1. tetragonal Sr2HfTaO6 (P4/mmm, no. 123): PBE unit-cell parameter a 4.097 Å, cell length c 8.222 Å, mass per unit volume 7.589 g cm⁻³, mean NN distance 2.212 Å
2. tetragonal AuCuIn4 (I422, no. 97): PBE (remark: doubtful: the k-mesh, or the interpolation on it, may be too coarse) mean density of states in a window of roughly ±0.2 eV centred on E_F 0.370 states/eV per atom
3. PbCuPF (P4/mmm): PBEsol K_0 68 GPa
4. tetragonal Pt2CuAl (P4/mmm, no. 123), -1% biaxial strain in the (100) plane: PET-MAD-S 1.6 (machine-learned potential) strain-induced change in total energy 2.500 meV/atom, mean biaxial stress (tension positive) -2.933 GPa
5. trigonal Ga2AlAs3 (P3m1, no. 156), -1.6% biaxial strain in the (10-10) plane: PET-OMAD-S (machine-learned potential) volume 22.3 Å³/atom
6. LiCuS (F-43m): PET-OMat-S (machine-learned potential) volume 14.2 Å³/atom
7. HfZr2N3 (P-3m1), -3% biaxial strain in the (0001) plane: PBEsol unit-cell parameter a 3.105 Å, cell length c 8.077 Å, mass per unit volume 9.924 g cm⁻³, mean NN distance 2.226 Å, d_min(N–first shell) 2.209 Å, distance from nitrogen to the furthest atom in its first coordination sphere 2.274 Å
8. BaSnGe2O7 (Imma): SevenNet-l3i5+D3(BJ) (machine-learned potential) volume 11.9 Å³/atom